Simulation summary

Task: estimate the r2SCAN+rVV10 result for Cu2UI8 (C2/m).
Answer: I 5p-band center vs. VBM (occupied states) -2.32 eV

Q: What does r2SCAN give for CaAg2ZrF8 (Pmmm, orthorhombic)?
A: The E_hull is 61 meV/atom, the crystal binding energy relative to isolated atoms is 4.81 eV atom⁻¹ and the crystallographic density D_x is 4.97 g cm⁻³.